amorphous gallium zinc oxide with an atomic Ga:Zn ratio of 1:5, Zn atom (bonded to 4 O; to 5 O without the defect; 2.44 Å from the defect) at an O vacancy (charge +2; the missing O was bonded to 4 Zn; nearest metals Zn at 1.9 Å, Zn at 2.0 Å, Zn at 2.3 Å, Zn at 2.4 Å and Ga at 2.9 Å) by r2SCAN (remark: such values missed their lab check; a learned potential made the glass) => ⁶⁷Zn quadrupole coupling constant (C_Q) 17.6 MHz, EFG tensor asymmetry 0.33